Simulation summary

LaLuAl₂O₆ [Fm-3m, No. 225] was studied in SevenNet-l3i5 (machine-learned potential), where its V/N equals 11 A^3/atom. Within HSE06@PBE, MgPbSSe [R3m, No. 160] (-2.4% biaxial strain in the (11-20) plane) is found to have a computed bandgap energy of 1.2 eV. Within SevenNet-0 (machine-learned potential), In4P2AsSb [P-42m] is found to have a shear modulus (VRH average) of 16.08 GPa, a Hill Young's modulus E_H of 43.03 GPa, an elastic stiffness coefficient c11 of 62.77 GPa, an elastic stiffness coefficient c12 of 35.72 GPa, an elastic stiffness coefficient c13 of 34.95 GPa and an elastic stiffness coefficient c33 of 61.77 GPa. ZrW₃O₈ [P1, No. 1] (on the lattice of Hf3ZrO8) was studied in MS2, where its computed bandgap energy equals 0.0 eV. Within DFT-PBEsol, wurtzite AlN [P6₃mc, No. 186] (+3.6% biaxial strain in the (0001) plane) is found to have a lattice strain perpendicular to the (0001) planes of -2.479 %. As measured, SiC (cubic, F-43m) has a smallest direct gap of 6.0 eV (300 K). 4H-SiC [P63mc] was studied in DFT (r2SCAN), where its computed E_g (direct) equals 3.807 eV. Zr₂GeSiO₈ [I-4, No. 82] (-1.2% uniaxial strain along [110]) was studied in DFT-PBE, where its length of lattice vector c equals 10.70 Å, its density equals 5.482 g/cc, its nearest-neighbor distance averaged over all atoms equals 1.795 Å, its shortest bond length from O to its first coordination sphere equals 1.669 Å, its maximum first-shell O–neighbour separation r_max equals 1.785 Å and its mean strain normal to the load axis equals 0.391 %. Within DFT-PBEsol, IrCu₂ [I4/mmm, No. 139] (-0.5% biaxial strain in the (110) plane) (remark: doubtful) is found to have a lattice strain perpendicular to the (110) planes of 0.576 %.